one H2O molecule on an unsupported monolayer of h-BN perforated by an N-centred four-atom vacancy cluster with 6 singly H-capped rim atoms, at the TS for diffusion through the layer
functional: r2SCAN+rVV10
7th highest harmonic wavenumber of the guest species (membrane atoms fixed): 348 cm⁻¹
8th highest harmonic wavenumber of the guest species (membrane atoms fixed): 280 cm⁻¹
imaginary wavenumber of the unstable mode along the path with the membrane kept stationary: 104 cm⁻¹

one Se atom on free-standing graphene with a trivacancy, at the transition state for passing through
functional: r2SCAN+rVV10
remark: bonds of the sheet break open
wavenumber of the guest's highest vibration in the harmonic approximation (sheet immobilised): 328 cm⁻¹
2nd highest guest harmonic frequency in the rigid-sheet approximation: 254 cm⁻¹